DFT results

At the HSEsol level, BaSbAs in Amm2 (remark: doubtful) shows a near-Fermi-level density of states (DOS, window half-width ≈ 0.2 eV) of 0.237 states/eV per atom.
According to HSE12s+SOC, Al3PtZr3Si2 in P-62m has a near-Fermi-level density of states (DOS, window half-width ≈ 0.2 eV) of 0.606 states/eV per atom.
At the GGA-PBEsol level, FeSi2 (iron disilicide) in I4/mcm (remark: not the ground state) shows a near-Fermi-level density of states (DOS, window half-width ≈ 0.2 eV) of 0.483 states/eV per atom, a spin polarization ratio near the Fermi energy of -33.66 % and a largest atomic spin magnetic moment of 0.944 Bohr magnetons.
At the r²SCAN level, VTaN2 in Pmma shows a near-Fermi-level density of states (DOS, window half-width ≈ 0.2 eV) of 0.355 states/eV per atom.